Calculated properties

| Formula | Case | Method | Remark | Result |
|---|---|---|---|---|
| clean TiN(100) surface | 1,3-diisopropylimidazol-2-ylidene adsorbed, 1.16 nm² surface unit cell, gas-phase pressure of 10 Pa | transition-state theory on optB88-vdW//r2SCAN+rVV10 | not checked against measurements; crowded by its periodic images | log10 of the equilibrium site occupancy (fraction of sites) by the intact molecule at 250 °C, neglecting reactions 0.0 |
| Rh on Cu's site in amorphous Cu50Ta50 | mean over sites | PBEsol on r2SCAN geometries | not checked against measurements; a learned potential made the glass; only 2 sites gave a value | substitution energy relative to bulk Rh and bulk Cu -1.01 eV |
| Rh(CH2CHCH2)(CH2CCH2) adsorbed on Si-terminated MnP-type RhSi(011) (axes b < a < c) | - | rev-vdW-DF2 | - | Bader net charge Q_ads -1.27 e; ΔWF on adsorption, 1.58 nm² per adsorbate -0.47 eV; maximum harmonic vibrational wavenumber of the adsorbate 3124 cm⁻¹ |
| gas-phase dissociation GaCpMe2 → GaMe2 + Cp | - | PBE0-D3(BJ)//ωB97X-D3(BJ) | not checked against measurements | 0 K bond dissociation energy 2.89 eV |